Calculated properties

Within DFT (r2SCAN), VMnPd₂ (P4/mmm) is found to have an A_U of 1.5.

Within r2SCAN with spin–orbit coupling, Co₅Ni₅Pt₂ (C2/m) is found to have a Pt orbital magnetic moment (spin quantization axis along b) of 0.098 μ_B and a μ_orb of Pt (spins ∥ [−0.21 0 1]) of 0.092 μ_B.

Within r2SCAN+rVV10, BaIn2PaCl8 (Pmmm) is found to have an average volume of barium atoms by Bader partitioning of 26.6 Å³, an average volume of indium atoms by Bader partitioning of 28.9 Å³, an average volume of protactinium atoms by Bader partitioning of 19.6 Å³ and an average volume of chlorine atoms by Bader partitioning of 30.4 Å³.

Within r2SCAN+rVV10 with HSE06 band edges, P3121 BiPO4(0001) on P-3m1 La2O2Se(0001) is found to have a band offset CBM(film) − CBM(substrate) of -1.44 eV.

The 193Ir Mössbauer spectrum of YIr₃Si₇ (R-3c) was studied in DFT (r2SCAN), where its nuclear quadrupole splitting of Ir equals -2.15 mm/s, its main component V_zz of the EFG tensor at Ir equals -13.1 ×10²¹ V/m² and its Ir quadrupolar asymmetry parameter η_Q equals 0.62.

amorphous SiO₂ covered by CoTa was studied in DFT (r2SCAN) (remark: a learned potential made the glass), where its unrelaxed W_sep equals 1.964 J m⁻².

Within DFT (r2SCAN), VPdAu (I4mm) is found to have a V quadrupolar asymmetry parameter η_Q of 0.76.

The sulfur vacancy (VS) in RbPaS₃ (Pm-3m) was studied in r2SCAN+rVV10 with HSE06 band edges (remark: further charges may be stable), where its (+/0) donor level above the valence band equals 1.51 eV and its (+/0) donor level below the conduction band equals 0.61 eV.

Within DFT (r2SCAN), the 193Ir Mössbauer spectrum of MnIrS3 (R-3) is found to have a nuclear quadrupole splitting of Ir of 0.58 mm/s, a main component V_zz of the EFG tensor at Ir of 3.75 ×10²¹ V/m² and an Ir quadrupolar asymmetry parameter η_Q of 0.00.

CdI2-type vanadous chloride (P-3m1) was studied in r2SCAN with spin–orbit coupling, where its magnetocrystalline anisotropy energy equals 0.012 meV per magnetic atom.

Cl on S's site next to Re on W's site in 2H-WS2 (P63/mmc) was studied in hybrid DFT (HSE06) (remark: at or just beyond a band edge in HSE06), where its (2+/+) double donor level above the valence band equals -0.07 eV.

The germanium vacancy (VGe) in ternary skutterudite Rh₂Ge₃Se₃ (site 18f at 0.01 0.17 0.84) was studied in DD-RSH-CAM (remark: further charges may be stable), where its (−/2−) double acceptor level above the valence band equals 0.17 eV and its (−/2−) double acceptor level below the conduction band equals 0.71 eV.

ZrFe₂Si₂ (I4/mmm) was studied in r2SCAN with spin–orbit coupling, where its magnetocrystalline anisotropy constant equals -1.67 MJ/m³ and its magnetocrystalline anisotropy energy equals -0.37 meV per magnetic atom.

Within r2SCAN+rVV10, the 193Ir Mössbauer spectrum of BaIrAs (P2₁3) is found to have a nuclear quadrupole splitting of Ir of 4.48 mm/s, a main component V_zz of the EFG tensor at Ir of 29.1 ×10²¹ V/m² and an Ir quadrupolar asymmetry parameter η_Q of 0.00.

Within DFT (r2SCAN), Rb₆(AsF₆)F₆ (R-3) is found to have a magnon stiffness of 279 meV Å² and an exchange stiffness of 0.24 pJ/m.

CuPdS₄ (P-1) was studied in r2SCAN+rVV10, where its average volume of copper atoms by Bader partitioning equals 13.0 Å³, its average volume of palladium atoms by Bader partitioning equals 18.4 Å³ and its average volume of sulfur atoms by Bader partitioning equals 20.9 Å³.

K3MnSc3Te8 (R-3m) was studied in r2SCAN with spin–orbit coupling, where its orbital moment μ_L of Sc for spins parallel to the c axis equals 0.004 μ_B and its orbital magnetic moment of scandium with spins along the a axis equals 0.002 μ_B.

A substitutional germanium impurity at the boron site (GeB) in lead tetraborate (Pmn2₁) (site 4b at 0.12 0.67 0.49) was studied in r2SCAN with HSE06 band edges (remark: further charges may be stable), where its (−/3−) transition level below the conduction band equals 0.07 eV.

Within DFT (r2SCAN), marcasite-type osmium diphosphide is found to have a main component V_zz of the EFG tensor at Os of 42.5 ×10²¹ V/m², an Os quadrupolar asymmetry parameter η_Q of 0.65, an absolute value of the nuclear quadrupole coupling constant of osmium of 884 MHz and a highest pure quadrupole resonance frequency of osmium of 472 MHz.

Hf2Hg (I4/mmm) was studied in DFT (r2SCAN), where its absolute value of the nuclear quadrupole coupling constant of mercury equals 111 MHz and its highest pure quadrupole resonance frequency of mercury equals 55.7 MHz.

Cu(111) on a BeF₂(10-10) substrate was studied in r2SCAN+rVV10, where its shortest distance across the interface equals 2.18 angstrom.

Within r2SCAN with spin–orbit coupling, FePt₆Ga (P4/mmm) is found to have an orbital magnetic moment of iron with spins along the a axis of 0.050 μ_B and an orbital moment μ_L of Fe for spins parallel to the c axis of 0.040 μ_B.

Within r2SCAN with spin–orbit coupling, VCr₃Al₂ (P4mm) is found to have a magnetocrystalline anisotropy constant of 0.11 MJ/m³ and a magnetocrystalline anisotropy energy of 0.014 meV per magnetic atom.

Within r2SCAN+U, Ba4MnSb3O12 (Im-3m) (at 600 K) is found to have an ω at 50% κ_ph accumulation (100 nm grains) of 69 cm⁻¹ and an ω at 90% κ_ph accumulation (100 nm grains) of 274 cm⁻¹.